DFT results

We ran r²SCAN+rVV10//rev-vdW-DF2 on SiCl2F2 on the Si/Ti-terminated C54 TiSi2(131) surface (a < b < c setting) (remark: the same calculation in rev-vdW-DF2 missed its lab check on binding energies) and found that its harmonic free energy of adsorption at 10 Pa (200 °C) is 0.47 eV, its harmonic free energy of adsorption at 10 Pa (300 °C) is 0.71 eV and its harmonic free energy of adsorption at 10 Pa (400 °C) is 0.95 eV.